PBE0-D3(BJ)//ωB97X-D3(BJ) predicts that gaseous Mo(PF3)⁻ (quartet, anion of: (trifluorophosphine)molybdenum) (remark: the doublet is spin-contaminated, so the true gap may differ much; a ground state's spin is unsure) has an electronic energy of the doublet relative to the quartet of 0.24 eV. ωB97M-V//ωB97X-D3(BJ) predicts that gaseous W(NtBu)⁺ (quartet, cation of: (tert-butylimido)tungsten) (remark: the doublet is spin-contaminated, so the true gap may differ much) has an electronic energy of the doublet relative to the quartet of 0.44 eV. B2GP-PLYP-D3(BJ)//ωB97X-D3(BJ) gives gaseous Rh(O)H⁺ (quartet, cation of: hydridooxorhodium) (remark: the doublet is spin-contaminated, so the true gap may differ much) an electronic energy of the doublet relative to the quartet of 0.43 eV. B2GP-PLYP-D3(BJ)//ωB97X-D3(BJ) predicts that gaseous Ru(NMe2) (name: (dimethylamido)ruthenium) (remark: the doublet is spin-contaminated, so the true gap may differ much) has an electronic energy of the doublet relative to the quartet of 0.52 eV. B2GP-PLYP-D3(BJ)//ωB97X-D3(BJ) gives gaseous Ta(OEt)⁺ (quartet, cation of: ethoxotantalum) (remark: the doublet is spin-contaminated, so the true gap may differ much; a ground state's spin is unsure) an electronic energy of the doublet relative to the quartet of 0.10 eV. PBE0-D3(BJ)//ωB97X-D3(BJ) gives gaseous RhCl⁺ (quartet, cation of: rhodium monochloride) (remark: the doublet is spin-contaminated, so the true gap may differ much) an electronic energy of the doublet relative to the quartet of 0.44 eV. PBE0-D3(BJ)//ωB97X-D3(BJ) predicts that gaseous TaI3⁻ (quartet, anion of: tantalum triiodide) (remark: the doublet is spin-contaminated, so the true gap may differ much) has an electronic energy of the doublet relative to the quartet of 0.52 eV. PBE0-D3(BJ)//ωB97X-D3(BJ) predicts that gaseous CoI(CO)2⁺ (quartet, cation of: dicarbonyliodocobalt) (remark: the doublet is spin-contaminated, so the true gap may differ much; a ground state's spin is unsure) has an electronic energy of the doublet relative to the quartet of 0.19 eV. B2GP-PLYP-D3(BJ)//ωB97X-D3(BJ) gives gaseous FeCpCl(CO)⁺ (quartet, cation of: carbonylchloro(cyclopentadienyl)iron) (remark: spin-contaminated) an electronic energy of the doublet relative to the quartet of 0.00 eV and an electronic energy of the sextet relative to the quartet of 0.21 eV. B2GP-PLYP-D3(BJ)//ωB97X-D3(BJ) gives gaseous FeH(CO)2 (name: dicarbonylhydridoiron) (remark: a ground state's spin is unsure; spin-contaminated) an electronic energy of the doublet relative to the quartet of -0.33 eV. ωB97M-V//ωB97X-D3(BJ) predicts that gaseous Nb(O)Me⁻ (quartet, anion of: methyloxoniobium) (remark: the doublet is spin-contaminated, so the true gap may differ much; a ground state's spin is unsure) has an electronic energy of the doublet relative to the quartet of 0.00 eV. PBE0-D3(BJ)//ωB97X-D3(BJ) gives gaseous WO(OMe) (name: methoxooxotungsten) (remark: the doublet is spin-contaminated, so the true gap may differ much) an electronic energy of the doublet relative to the quartet of 0.44 eV. ωB97M-V//ωB97X-D3(BJ) gives gaseous CoCl2(PH3) (name: dichloro(phosphine)cobalt) (remark: the doublet is spin-contaminated, so the true gap may differ much) an electronic energy of the doublet relative to the quartet of 0.61 eV. ωB97M-V//ωB97X-D3(BJ) predicts that gaseous TaBr2 (name: tantalum dibromide) (remark: the doublet is spin-contaminated, so the true gap may differ much; a ground state's spin is unsure) has an electronic energy of the doublet relative to the quartet of 0.00 eV. r2SCAN-D4//ωB97X-D3(BJ) predicts that gaseous Re(O)Me⁻ (quartet, anion of: methyloxorhenium) (remark: a ground state's spin is unsure) has an electronic energy of the doublet relative to the quartet of -0.05 eV. ωB97M-V//ωB97X-D3(BJ) gives gaseous MoF(NH2)⁺ (quartet, cation of: amidofluoromolybdenum) (remark: the doublet is spin-contaminated, so the true gap may differ much) an electronic energy of the doublet relative to the quartet of 0.52 eV.